Calculated properties

Task: estimate the result of a mean-field microkinetic model on RPBE//rev-vdW-DF2 (worse than guessing on published processes) for thermal ALD of ruthenium on the (10-11) face of ruthenium by sequential exposure to Ru(p-cymene)(chd) and HCOOH (doses: 10 Pa for 2 s then 100 Pa for 10 s, with 5 s purges, chd: 1,3-cyclohexadiene, cymene: p-cymene) (remark: this model missed its lab check; the model has no sink for the precursor's carbon, so any that stays limits growth; no growth of Ru; that may be false, as this functional puts deposition too far uphill).
Answer: net growth per cycle of ruthenium at a deposition temperature of 100 °C 0.00 atoms/nm², net growth per cycle of ruthenium at a deposition temperature of 200 °C 0.00 atoms/nm², net growth per cycle of ruthenium at a deposition temperature of 300 °C 0.00 atoms/nm² and net growth per cycle of ruthenium at a deposition temperature of 400 °C 0.00 atoms/nm²

Task: estimate the rev-vdW-DF2//r2SCAN+rVV10 result for the ligand transfer F* + Ga(NMe2)3 → NMe2* + GaF(NMe2)2, which hands NMe2 to a top Zn atom (originally bonded to 4 F and 1 O) on fluorinated wurtzite ZnO(10-10), with 11.9 F per nm² (1.34 nm² cell) (remark: r2SCAN+rVV10 missed its lab check on barriers; a higher saddle may lie on the way; a more strongly bound state lies off this path; the path was followed in a higher electronic state; the surface is metastable, as it has a lower form).
Answer: overall activation energy with desorption included, taken as the largest climb from any state to a later one 1.56 eV

Q: What does r2SCAN+rVV10 give for the band of the Si-O stretch of OH bonded to Si (the lower in wavenumber of 2 such; 2 modes per cell) at the reacting site after the step O-Ru(C5H5)* + HCOOH → O-Ru(O2CH)* + CpH (earlier: RuCp2 binds at O-H and loses Cp as CpH) on (101) surface of α-cristobalite SiO2 with 4.9 Q³ silanols/nm² (simulation cell of 1.6 nm²) (remark: such values missed their lab check in r2SCAN+rVV10; the product may have lower forms)?
A: The intensity-weighted mean harmonic frequency is 929 1/cm and the harmonic wavenumber after deuteration (H → D) is 928 1/cm.

Task: estimate the DD-PBE0 on HSE06 geometries result for Ge on Y's site next to Hf on Y's site in cubic Y2O3 (Ia-3) (charge -1, spin 1/2, on the Y site with 6 O at a mean 2.28 Å and the Y site with 6 O at a mean 2.28 Å, about C1 symmetry, nucleus: O with 1 Ge at 1.95 Å and 3 Y at 2.26 to 2.37 Å, 1.95 Å from the atom with the most spin).
Answer: a_iso(¹⁷O) -5.47 MHz, anisotropic ¹⁷O hyperfine coupling constant b (A∥ = a + 2b) -6.84 MHz, ¹⁷O NQCC -2.78 MHz and ∫(ρ↑ − ρ↓) dV over the atom's Voronoi cell 0.052 electrons

Q: What does r2SCAN molecular dynamics give for one impact of a neutral 25 eV Br atom on Br-Si(100)(2×1) with one Si-Br bond on each dimer atom (normal incidence, impact parameter 0.93 Å to Br (2.1 Å above the top) and 0.70 Å to Si (at the top), slab at 0 K, depths below the host's highest atom, negative above it) (remark: one trajectory, not a mean)?
A: The kinetic energy of the substrate at t = 577.8 fs is 7.55 eV and the kinetic energy of the substrate at t = 661.8 fs is 6.99 eV.

Q: What does rev-vdW-DF2 give for the reaction Mo(NH)(PF3)2* → Mo(NH)(PF3)* + PF3* on Mo/N-terminated β-Mo2N(001) (remark: this method puts whole depositions too far uphill)?
A: The surface reaction energy ΔE, each adsorbate in its own cell is 0.01 eV.

Task: estimate the PBEsol ΔSCF on r2SCAN+rVV10 geometries result for a V atom (in Cl2OV; bonded to O and 2 Cl, and to 2 O of the surface) of the adsorbed product of the step O-H* + VOCl3 → O-VOCl2* + HCl on (-111)-oriented monoclinic HfO2 after surface hydroxylation (2.3 × 10¹⁴ terminal and 2.3 × 10¹⁴ bridging OH groups/cm²) (surface concentration Γ = 0.76 nm⁻²) (remark: not checked against measurements; the product may have lower forms; less sure, as electrons probably drifted into a level that the hole pulls down; less sure for a transition metal in a compound).
Answer: V 2p3/2 CLS (ref. V bonded to O and 3 Cl in VOCl3 gas) -2.14 eV

Task: estimate the collision-limit rate theory on PW6B95-D3(BJ)//ωB97X-D3(BJ) result for the gas-phase ligand exchange WH3(O)Cl + BH3 → WH4(O) + BH2Cl (remark: not checked against measurements; no saddle was found, and the real rate may be far lower; the pair may be trapped as a complex).
Answer: upper-bound log₁₀[k∞(100 °C)/(cm³ molec⁻¹ s⁻¹)] -21.8, upper-bound log₁₀[k∞(200 °C)/(cm³ molec⁻¹ s⁻¹)] -19.0, upper-bound log₁₀[k∞(300 °C)/(cm³ molec⁻¹ s⁻¹)] -17.1 and upper-bound log₁₀[k∞(400 °C)/(cm³ molec⁻¹ s⁻¹)] -15.8